Computed values

We ran DFT (r2SCAN) on 4H-Ge (space group P6_3/mmc) and found that its B_0 is 74 GPa. In the lab, Ge (diamond, Fd-3m) shows a bulk modulus of 75 GPa (300 K). We ran DFT (PBE) on intermetallic RhCo (space group Pm-3m) and found that its ΔH_f is 0.2 eV per atom. We ran PBE0@PBE on trigonal ZrLi2F6 and found that its calculated bandgap energy is 10.3 eV. We ran DFT (PBEsol) on WMo (space group R-3m) (at 3 GPa) (remark: doubtful: the k-mesh, or the interpolation on it, may be too coarse) and found that its electronic density of states near the Fermi level (within about 0.2 eV) is 0.772 states/eV per atom and its average Fermi velocity is 6.812 10⁵ m/s. When the gallium tantalum oxide GaTaO4 (space group Cmc2_1) is calculated with SevenNet-l3i5 (machine-learned potential), the mean atomic volume is 13 A^3/atom. We ran HSE06@PBE on the barium zirconium lead oxide Ba4Zr3PbO12 (space group Im-3m) and found that its calculated bandgap energy is 4.3 eV. When Na2Pd3Ni3Ge4 (space group P6/mmm) is calculated with DFT (PBE), the mean atomic volume is 17 A^3/atom. When intermetallic Mo2Co3Pt3 (space group Pmmm) is calculated with MACE-MPA-0 (machine-learned potential), the lowest optical-branch frequency at the BZ center (negative for an imaginary mode) is 81.24 cm^-1. We ran PET-OMat-S (machine-learned potential) on ErYZnCd (space group F-43m) (remark: without LO-TO splitting) and found that its ω_max(Γ) is 132 cm^-1. We ran DFT (r2SCAN) on intermetallic TaW6 (space group I4/mmm) (-0.75% isotropic strain within the (001) plane) (remark: doubtful) and found that its electronic density of states near the Fermi level (within about 0.2 eV) is 0.320 states/eV per atom. We ran PET-OMat-S (machine-learned potential) on the lanthanum cobalt iodide La2Co2I (space group P-6m2) and found that its elastic tensor component C44 is 19.07 GPa, its Poisson's ratio ν_H in the Hill approximation is 0.290, its longitudinal sound velocity v_l (polycrystalline) is 3.521 km/s, its transverse sound velocity v_t of the polycrystalline aggregate is 1.914 km/s and its Debye characteristic temperature from elastic data is 215.5 K. When AlGaBAs3 (space group P3m1) (+0.8% isotropic strain within the (0001) plane) is calculated with DFT (PBE), the unit-cell parameter a is 3.870 Å, the c-axis lattice parameter is 9.526 Å, the density ρ is 4.465 g/cm3, the average distance from each atom to its closest neighbor is 2.293 Å, the min. Al–1NN distance is 2.419 Å and the largest Al–ligand distance in the first coordination shell is 2.461 Å.